Calculated properties

Q: What does PBEsol on HSE06 geometries give for silicon at the aluminum position adjacent to the oxygen self-interstitial in alpha-Al2O3 (R-3c, no. 167) (charge 0, spin 1/2, about C1 symmetry, nucleus: O with 3 Al at 1.85 to 2.16 Å and 2 O at 1.89 to 2.08 Å, part of the defect and with the most spin) (remark: this charge is never the stable one)?
A: The isotropic ¹⁷O HFCC is -57.8 MHz, the ¹⁷O dipolar hyperfine coupling T (A∥ = a_iso + 2T) is -78.5 MHz, the nuclear quadrupole coupling constant of ¹⁷O is -6.42 MHz and the spin-up minus spin-down electron count in the atom's Voronoi cell is 0.456 electrons.